* tetragonal WO3(001) in P4/ncc, no. 130, terminated by a half layer of O over W, 4 O, W and 2 O, from the bulk band edges: HSE06 hybrid DFT CBM depth below vacuum 6.7 eV; vs experiment: WO3 (P21/c): electron affinity = 6.4 eV
* Cs5FeO4 in P21/c, (100) surface, ending in Cs over O and Cs: r2SCAN+U+rVV10 (remark: The ionisation energy lies outside the usual range, so it may be wrong) local moment on the iron atoms nearest the surface 3.70 Bohr magnetons
* Cu2ZnSn0.375Ge0.625S4 in I-4, no. 82, random substitutional alloy: HSE06 hybrid DFT calculated bandgap energy 1.6 eV
* vysotskite (PdS) in P4_2/m, no. 84, sulfur vacancy (V_S): r2SCAN with HSE06 band edges (remark: further charges may be stable) no. of unpaired electrons for defect charge +2 0.00, no. of unpaired electrons for defect charge +1 1, no. of unpaired electrons for defect charge 0 0.00